| Crystal | Space group | Functional | Alloy formation enthalpy from the I4/m parent compounds ZnTe and CdTe [meV atom⁻¹] | Directionally averaged hole effective mass (harmonic mean) [m0] |
|---|---|---|---|---|
| Zn3Cd5Te8 | P1 | PBEsol | 9.082 | 0.278 |